Calculations on K2PdICl3 (Amm2) with r2SCAN+rVV10 yield a distance to the next valence band of 0.66 eV.
With r²SCAN, we obtain for RhCuSe2 (P21/m, #11) a distance to the next valence band of 0.07 eV.
With r²SCAN, we obtain for cubic K2LiAlF6 (Fm-3m) a distance to the next valence band of 0.00 eV.
Calculations on NbMgLaSrO6 (I-4, #82) with r²SCAN yield a distance to the next valence band of 0.00 eV.
Calculations on TaTiAcO6 (C2, #5) with r²SCAN yield a distance to the next valence band of 0.01 eV.
With r²SCAN, we obtain for MoVLiO6 (Cm, #8) a distance to the next valence band of 0.25 eV.
Calculations on RbKZnH4 (Cmcm) with r²SCAN yield a distance to the next valence band of 0.53 eV.
With r²SCAN, we obtain for TiPr2O5 (Pnma, #62) a distance to the next valence band of 0.00 eV.
With r²SCAN, we obtain for TaZnO3 (P-1, #2) a distance to the next valence band of 1.22 eV.
With r2SCAN+rVV10, we obtain for C15H10Br2O (P-1) a distance to the next valence band of 0.01 eV.
Calculations on AsPS3 (Ima2, #46) with r2SCAN+rVV10 yield a distance to the next valence band of 0.00 eV.
Calculations on Bi2Te2BrCl (P3m1, #156) with r2SCAN+rVV10 yield a distance to the next valence band of 0.44 eV.